| crystal | space group | theory | bulk modulus B0 [GPa] |
|---|---|---|---|
| CaHgF₄ | P4/mmm | PET-OMAD-S (machine-learned potential) | 88 |
| SrCa₂Se₃ | P3̄m1 | PET-OMat-S+D3(BJ) (machine-learned potential) | 49 |
| LaAgMg₃In₂ | P4̄m2 | hybrid DFT (HSE06) | 49 |
| HgZn₂SSe₂ | P3m1 | Stillinger-Weber (force field) | 68 |
| TaNb3Ru6 | Amm2 | PET-OMat-S (machine-learned potential) | 218 |
| Nb₃RuCN₂ | Immm | DFT (PBEsol) | 271 |
| AuSnSb | F4̄3m | hybrid DFT (HSE06) | 73 |
| Li₂Ag₂TiS₄ | I4̄2m | PET-OMAD-S+D3(BJ) (machine-learned potential) | 37 |
| Pb₆CdSTe₆ | R3m | MACE-MPA-0 (machine-learned potential) | 40 |
| Ba₂Y₂Li₃Ag | I4mm | hybrid DFT (HSE06) | 20 |
| BaMgAsBr | P4/nmm | PET-MAD-S 1.6 (machine-learned potential) | 32 |
| Sc₃HfZr₂Ru₆ | Immm | DFT (PBEsol) | 185 |